## IrNaSi3 (I4mm)
r²SCAN results
net magnetization: 0.0 μ_B/atom